Computed values

Calculations on a free-standing (-111) film of 6 cation layers cut from monoclinic (P21/c) HfO2 (with 2 H2O taken up on each face, doped with 2 Gd for Hf and 1 O vacancy per 44 Å² cell, dopants in the outermost cation layer) with r²SCAN+rVV10 (remark: not checked against measurements) yield a mean effective coordination number of Gd of 6.0, a mean bond length of Gd of 2.286 Å, a mean Bader charge of Gd of 2.11 e, a shortest distance from Gd to Gd of 3.60 Å, a shortest distance from Gd to O vacancy of 3.75 Å and a mean change in the bond vectors far from the dopants of 0.00 Å.